When MnP-type nickel monosilicide(100) surface (10.4 Å thick film) is calculated with MACE-MPA-0 (machine-learned potential), the surface energy is 2.04 J/m².
We ran PBE+D2 on tetragonal Al2 Ga1(001) surface (#139) (11.7 Å thick film) (remark: doubtful: it includes the strain energy of another functional's geometry) and found that its surface energy is 1.22 J/m².
We ran PET-MAD-S 1.6 (machine-learned potential) on the (11-20) surface of PbSnSSe (R3m) (4.2 Å film) and found that its surface energy is 0.16 J/m².
When the (010) surface of Na2CoGaO4 (C2/m) (5.9 Å film) is calculated with PBEsol, the surface energy is 1.49 J/m².
We ran WC on tetragonal Al2 Cu1 Ni1(110) surface (#123) (8.3 Å thick film) (remark: doubtful: it includes the strain energy of another functional's geometry) and found that its surface energy is 1.51 J/m².
When the (010) surface of MgZn3O4 (Amm2) (7.9 Å film) is calculated with PW91 (remark: doubtful: it includes the strain energy of another functional's geometry), the surface energy is 2.55 J/m².
When tetragonal Ge2 Ni2 Sr1(100) surface (#139) (8.3 Å thick film) is calculated with SevenNet-l3i5 (machine-learned potential), the surface energy is 0.69 J/m².
When the (010) facet of orthorhombic niobium pentoxide (Nb$_{2}$O$_{5}$) (#59) (19.3 Å thick film) is calculated with PBE (remark: doubtful: it includes the strain energy of another functional's geometry), the surface energy is 0.50 J/m².
When the (11$\bar{2}$0) facet of trigonal magnesium phosphide (Mg$_{3}$P$_{2}$) (#164) (6.2 Å thick film) is calculated with r2SCAN (remark: doubtful: it includes the strain energy of another functional's geometry), the surface energy is 1.01 J/m².
When tetragonal Ge1 O4 Sn1(110) surface (#109) (7.0 Å thick film) is calculated with MACE-MPA-0+D3(BJ) (machine-learned potential), the surface energy is 1.25 J/m².
We ran PET-OMAD-S (machine-learned potential) on tetragonal Mg1 Nb1 O6 Ta1(100) surface (#113) (9.5 Å thick film) and found that its surface energy is 1.09 J/m².
We ran r2SCAN on hexagonal Au1 Ge1 Y1(11$\bar{2}$0) surface (#186) (4.5 Å thick film) (remark: doubtful: it includes the strain energy of another functional's geometry) and found that its surface energy is 1.29 J/m².